Computed values

compound, symmetry, case, method, remark, "initial-state Cd 3d BE shift vs. the perfect crystal (avg. of 4 atoms, 2.5 Å from defect center) [eV]", "initial-state Te 3d BE shift vs. the perfect crystal (avg. of 12 atoms, 4.6 Å from defect center) [eV]"
zinc-blende CdTe, F-43m, "P on Te's site, charge -1", r2SCAN, "such values missed their lab check, which had only other elements", -0.54, -0.30